Crystal	Symmetry	Case	Theory	Remark	Defect pairing energy (negative when pairing is favourable) [eV]
Mo₃Zr₉Hf₃C₁₃F₂	P1, no. 1	distant pair	HSE06	doubtful: it includes the strain energy of another functional's geometry	-0.748
Ta₂ZnSO₅	Amm2, no. 38	short dopant–dopant distance	GGA-PBEsol	-	-0.769
Hf₉Se₂S₁₆	C2/m, no. 12	middle pair	r2SCAN+D3(BJ)	-	-0.012
InSc₆YSiN₇	P1̄, no. 2	middle pair	GGA-PBEsol	-	-0.472
Ba2Sr2Ge2AsSe7	P1	middle pair	LDA	doubtful: it includes the strain energy of another functional's geometry	-1.013
NbSc₉Ge₆	P3̄1m, no. 162	distant pair	GGA-PBEsol	-	-0.286
Mo2Al2B7C	Fmm2	far pair	r2SCAN+SOC	doubtful: it includes the strain energy of another functional's geometry	-0.135
NiZr₆Si₅	P1̄, no. 2	distant pair	LDA	doubtful: it includes the strain energy of another functional's geometry	0.098
Zn₁₂Hg₃S₃As₂Se₁₀	Cm, no. 8	short dopant–dopant distance	HSE06	doubtful: it includes the strain energy of another functional's geometry	-0.341
Bi₂Si₃O₈Br	P1, no. 1	middle pair	r2SCAN+rVV10	doubtful: the cells may be in different spin or electronic states, so their differences needn't come from the stated change	-4.338
In4Ga2B2As7N	Cm	far pair	HSE06	doubtful: it includes the strain energy of another functional's geometry	-0.128
V₂WO₅N	Cm, no. 8	middle pair	GGA-PBEsol	doubtful: the reference from which the result counts may be unsound	0.114
SnIn₇Rh₂Ca₂	Pmm2, no. 25	middle pair	GGA-PBEsol	doubtful: the cell, or its vacuum, may be too small for this result	0.126
Ti4Ta4C7N	Fdd2	far pair	PET-OMat-S (machine-learned potential)	-	-0.008
Ag2BC11F10	Cm	middle pair	rVV10	doubtful: the reference from which the result counts may be unsound	-1.913
La3Co3Ni3As5P	P1	middle pair	r2SCAN+rVV10	doubtful: the reference from which the result counts may be unsound	0.166
Ag₃Rb₃SbSe₈	P1, no. 1	middle pair	LDA	doubtful: it includes the strain energy of another functional's geometry	-0.148
Zn₄K₂SrRb₅Ge₄	P1, no. 1	middle pair	PBEsol+D3(BJ)	doubtful: it includes the strain energy of another functional's geometry	-0.204
In₇HfPt₁₂	P6̄m2, no. 187	short dopant–dopant distance	HSE06	doubtful: it includes the strain energy of another functional's geometry	-0.164
WSc₆Si₇	C2, no. 5	middle pair	r²SCAN	-	0.036
GaAl₇Co₂Rh₂Ir₄	Cm, no. 8	middle pair	r²SCAN	doubtful: the cell, or its vacuum, may be too small for this result	0.008
W₂Zr₁₃Hf₃P₁₈	C2, no. 5	distant pair	vdW-DF3-opt2	doubtful: it includes the strain energy of another functional's geometry	0.180
Be₈PO₇	Cm, no. 8	distant pair	TPSS	doubtful: it includes the strain energy of another functional's geometry	-1.402
Cd₁₂Be₃As₂Se₁₃	P1, no. 1	short dopant–dopant distance	HSE12	doubtful: it includes the strain energy of another functional's geometry	-1.319